DFT results

* Al(N(CH3)2)3 adsorbed on Al/Sc-terminated Al3Sc(111) precovered with 5.4 I per nm², 2.03 nm² of surface per periodic cell: RPBE//rev-vdW-DF2 (remark: the same calculation in rev-vdW-DF2 missed its lab check on clean surfaces; the surface itself rearranges) adsorption energy (negative values indicate binding) 1.66 eV
* WF6 adsorbed on Ge(111), with one Cl on each top Ge atom, coverage 0.80 per nm², intact: ωB97M-V//r²SCAN+rVV10 (remark: not checked against measurements) E_ads (negative for stable adsorption) -0.20 eV